Calculated properties

wz-Al<sub>0.75</sub>Sc<sub>0.25</sub>N containing compensating V<sub>cation</sub> (2.08% of cation sites) and V_N (2.08% of N sites), fully relaxed, one Al<sub>35</sub>Sc<sub>12</sub>N<sub>47</sub> SQS, lowest unconstrained polarization switching pathway found for 48 f.u. / HSE06 on r2SCAN+rVV10 geometries (remark: not checked against measurements) / polarisation switching barrier: 52.5 meV per formula unit
gaseous [LiBr]2, name: lithium bromide dimer / binary-encounter-Bethe (BEB) theory on G0W0 levels//ωB97X-D3(BJ) (remark: not checked against measurements) / electron-impact TICS at 12 eV: 1.33 Å² / electron-impact TICS at 15 eV: 4.05 Å² / electron-impact TICS at 20 eV: 7.34 Å² / electron-impact TICS at 30 eV: 10.9 Å² / electron-impact TICS at 50 eV: 12.7 Å² / electron-impact TICS at 70 eV: 12.4 Å²
cuprite (cuprous oxide), Cl at the O position, net spin moment: 0 μB for charge +1, 1 μB for charge 0 / r²SCAN (remark: it has rearranged away from the named sites; one charge is never the lowest (negative U); one vibration describes it poorly; one charge would lose its carrier to a band; from an extrapolated curve; such barriers missed their lab check, and real ones can be far lower) / ΔE<sub>b</sub> for electron capture, q = +1 (classical, from potential energy curves along the configuration coordinate): 0.79 eV
amorphous ternary oxide containing gallium and zinc in a mole ratio of 1 to 2, Ga atom (bonded to 4 O; 3.53 Å from the defect) at an O vacancy (charge +2; the missing O was bonded to 1 Ga and 3 Zn; nearest metals Zn at 2.5 Å, Zn at 2.7 Å, Zn at 2.8 Å, Zn at 2.9 Å and Ga at 3.0 Å) / HSE06 on r2SCAN geometries (remark: such values missed their lab check; a learned potential made the glass; includes a lasting rearrangement of the glass; the sign means little, as η is near 1) / nuclear quadrupole coupling constant C_Q of ⁷¹Ga: 18.3 MHz
amorphous La2Si2O7, reaction Si-O + HF → Si-F + H-O of one molecule with one Si-O bond, at one 1.64 Å bond picked for a low product, with the attacked Si bonded to 4 O, and the leaving O to 1 Si and 2 La at angles of 96° and 108° to the bond, with the molecule beside it, before it reacts / r2SCAN+rVV10 (remark: a learned potential made the glass; other bonds change too) / leaving-group distance d(Si–O_lg) at the attacked Si: 1.65 Å / d(Si–F) between the attacked atom and the F from the molecule: 3.83 Å / distance between the F of the molecule and the transferred H: 1.05 Å / distance between the leaving O and the transferred H: 1.34 Å
tetragonal α-cristobalite SiO<sub>2</sub>(101) with a surface OCH<sub>3</sub> coverage of 4.9 per nm², one impact of a neutral 25 eV Ar atom, incident along the normal, on a line that passes 2.00 Å from H 1.9 Å above the top and 1.51 Å from H 0.6 Å above the top, slab at 0 K, at the moment of the greatest force on the projectile / PBEsol on r2SCAN geometries (remark: not checked against measurements; one trajectory, not a mean) / potential energy U, with U = 0 for the slab at rest and the projectile infinitely far away: 11.73 eV
5-fold site on the GaF<sub>3</sub>(01-12) surface, ligand transfer F* + SiCl(CH3)3 → Cl* + SiF(CH3)3, which hands Cl to a top Ga atom (originally bonded to 5 F), 2.01 nm² slab cell / HSE06-D3(BJ)//r2SCAN+rVV10 (remark: not checked against measurements; the ligand ends on another atom) / ΔE<sub>r</sub> from the lowest-energy bound state found to the separated products: 1.45 eV
wurtzite zinc oxide (P6<sub>3</sub>mc), H in an interstitial position next to F at the O position, net spin moment: 1 μB for charge +1, 0 μB for charge 0 / HISS (remark: one charge is never the lowest (negative U); the pair isn't bound at some charges; this method missed its lab check) / (1+/0) thermodynamic transition level above the valence band edge: 1.63 eV / (1+/0) thermodynamic transition level below the conduction band edge: 1.84 eV
AlH<sub>2</sub>(CH<sub>3</sub>) adsorbate on NiAl(100), Al-terminated / RPBE//rev-vdW-DF2 (remark: the same calculation in rev-vdW-DF2 missed its lab check) / chemisorption or physisorption energy (negative if bound): -2.29 eV / formation energy with Al(s), CH<sub>4</sub>(g) and H<sub>2</sub>(g) as reference states: -0.74 eV
Si-Si bond oxidation by H<sub>2</sub>O<sub>2</sub> in water (silicon cluster model Si(OH)<sub>3</sub>-SiH(SiH<sub>3</sub>)<sub>2</sub>), 3 extra explicit H2O, [etchant] = 1 M, multistep oxidation pathway / ωB97M-V/C-PCM//B3LYP-D4 (remark: this method missed its lab check) / relative Gibbs energy of the pre-reactive complex (25 °C, separated reactants as zero): 15.5 kJ/mol / relative free energy ΔG of the adduct IM1 at 25 °C (separated reactants taken as zero): 77.2 kJ/mol / ΔG‡(TS2, H transfer) measured from the separated reactants at 25 °C: 80.5 kJ/mol / Gibbs free energy change from the separated reactants to the second intermediate, an adduct, at 25 °C: 51.8 kJ/mol / Gibbs energy of the third transition state relative to the separated reactants (Si-O forms, Si-Si breaks, O-O breaks and 2 H transfers, 25 °C): 101.1 kJ/mol / ΔG of the product complex vs. separated reactants (25 °C): -513.7 kJ/mol
Ge diffusion along the coincidence interface of Rh(111) with O-terminated α-quartz SiO2(0001), matched at 13:4 surface cells, rotated by 13.9°, SiO2 strained by -1.5% and -1.5% / RPBE (remark: the same calculation in r2SCAN missed its lab check; an idealized interface) / relative stability of substitutional Ge (energy above the lowest-energy Ge state there): 0.00 eV / substitutional germanium–rhodium vacancy pair energy relative to the most stable germanium state there: 0.06 eV
Ti–N bond scission in Ti(OH)<sub>3</sub>-NH<sub>2</sub> (oxidized Ti nitride surface cluster) by aqueous HF in the presence of H<sub>3</sub>O⁺, 3 additional explicit water molecules, 1 M pre-associated etchant, alternative to the lowest pathway found, incoming group binds to the metal first / r2SCAN-D4/SMD//B3LYP-D4 (remark: this method missed its lab check; the metal has fewer neighbors than in many solids, so may react far more easily than its film; the metal may hold too few waters; ωB97M-V's barriers on metals are below measured ones) / ΔG‡(25 °C, largest rise from reactants or any earlier minimum): 39.9 kJ/mol
intermediate of the gas-phase ligand exchange Cu(P(CH3)3)Cp + Al(CH3)3 → Cu(P(CH3)3)(CH3) + Al(CH3)2Cp, singlet state, old and new bonds both present / ωB97X-D3(BJ) / distance between the Al and C atoms that become bonded in the reaction: 2.17 Å / MBO of the Al–C bond that forms in the reaction: 0.72
bulk CaF<sub>2</sub> crystal (Fm-3m), etch reaction CaF2(s) + HNMe2(g) → CaF(NMe2)(g) + HF(g) / r2SCAN+rVV10 / ΔE<sub>overall</sub> per atom removed: 6.27 eV
bilayer CaCl<sub>2</sub> with CdI<sub>2</sub>-type layers in parallel AbC AbC registry, stacking sequence read from the bottom up, capital letters denote anions / rev-vdW-DF2 with spin-orbit coupling (remark: not checked against measurements) / energy of the top of the valence band measured from the vacuum level on the upper side, at 0.19 of the distance from Γ to K: -8.161 eV / layer 1 character of the valence-band maximum (bottom layer = 1): 50 % / layer 2 character of the valence-band maximum (bottom layer = 1): 50 % / CBM at M vs. vacuum (top surface): -2.730 eV / projected weight of the lowest-energy conduction band state on layer 1 from the bottom: 50 % / projected weight of the lowest-energy conduction band state on layer 2 from the bottom: 50 %
aqueous reduction reaction [AsO<sub>2</sub>(C<sub>2</sub>O<sub>4</sub>)(OH)]²⁻ + 2 H⁺ + 2 e⁻ ⟶ [AsO(C<sub>2</sub>O<sub>4</sub>)(OH)]²⁻ + H<sub>2</sub>O, ligand, in any protonation state: oxalate / DLPNO-CCSD(T)/CBS//B3LYP-D4 plus ωB97M-V/SMD solvation with no outer waters (remark: the same calculation in ωB97M-V/SMD missed its lab check; the method's mean absolute error on like measurements is 0.29 V) / standard half-cell reduction potential versus SHE: 0.50 V
monoclinic HfO<sub>2</sub> (P21/c) with compensating vacancies on 3.12% of the O sites and 12.5 cat.% Y successively filling adjacent cation planes perpendicular to the b axis of the polar phase, fully relaxed Hf<sub>28</sub>Y<sub>4</sub>O<sub>62</sub> supercell / r²SCAN / smallest pseudocubic lattice constant: 5.166 Å / intermediate pseudocubic lattice parameter: 5.207 Å / max(a<sub>pc</sub>, b<sub>pc</sub>, c<sub>pc</sub>): 5.307 Å
protonolysis reaction Ta(CH<sub>3</sub>O)<sub>3</sub>F<sub>2</sub>(g) + CH<sub>3</sub>OH(g) → Ta(CH<sub>3</sub>O)<sub>4</sub>F(g) + HF(g) / PBE0-D3(BJ)//ωB97X-D3(BJ) (remark: the same calculation in ωB97M-V missed its lab check on transition metals' reaction enthalpies) / ΔH<sub>rxn</sub> at 298 K: 29.8 kJ/mol
pre-reaction complex of the gas-phase protonolysis SnCl<sub>2</sub> + (CH<sub>3</sub>)<sub>3</sub>CNH<sub>2</sub> → Sn((CH<sub>3</sub>)<sub>3</sub>CNH)Cl + HCl, spin-zero state / r2SCAN-D4//ωB97X-D3(BJ) (remark: not checked against measurements) / enthalpy relative to the separated reactants at 298 K: -109.9 kJ/mol
a single Zn adatom on Rh(111) / transition-state theory on PBEsol (remark: the same calculation in r2SCAN+rVV10 missed its lab check on barriers) / adatom hop rate per path along the easy diffusion direction at 25 °C: 2.5e+10 s⁻¹ / adatom hop rate per path along the easy diffusion direction at 100 °C: 5.9e+10 s⁻¹
clean Ge(100)-p(2×2) surface with asymmetric dimers, Zr atom (in Cl3Zr; bonded to 3 Cl, and to 3 Ge of the surface) of the adsorbed product of the step ZrCl4 → ZrCl3* + Cl*, θ = 0.78 nm⁻² / HSE06 ΔSCF on r2SCAN+rVV10 geometries (remark: not checked against measurements; the product may have lower forms; less sure, as electrons probably drifted into a level that the hole pulls down; less sure for a transition metal in a compound) / Zr 3d5/2 binding energy shift relative to Zr bonded to 4 Cl in gas-phase ZrCl<sub>4</sub>: -3.90 eV
zinc-blende CdTe (F-43m), interstitial Zn / DD-RSH-CAM (remark: a lower state may be missing; spin-orbit coupling matters here, and is left out; a charge may not be stable; this method missed its lab check) / (2+/1+) thermodynamic transition level above the valence band edge: 1.54 eV / (2+/1+) thermodynamic transition level below the conduction band edge: 0.42 eV / (1+/0) thermodynamic transition level above the valence band edge: 1.56 eV / (1+/0) thermodynamic transition level below the conduction band edge: 0.40 eV
the reaction CH2N* → CH2* + N* on Al/Ru-terminated RuAl(110) / r2SCAN+rVV10//rev-vdW-DF2 (remark: not checked against measurements; the slab's lower magnetic state isn't used) / reaction energy E<sub>rxn</sub>, non-interacting separate adsorbates: -0.14 eV
hydroxyl-covered MgO(111) bearing 13.1 bridge-bonded OH per nm², Cl atom (bonded to Mo; one of 2 alike) of intact adsorbed MoO2Cl2, θ = 1.09 nm⁻² / HSE06 ΔSCF on r2SCAN+rVV10 geometries (remark: not checked against measurements; a bond of the surface opens; less sure, as electrons probably drifted into a level that the hole pulls down) / Cl 2p3/2 core-electron binding energy shift (ΔCEBE) relative to Cl bound to Mo in an isolated MoO<sub>2</sub>Cl<sub>2</sub> molecule: -4.80 eV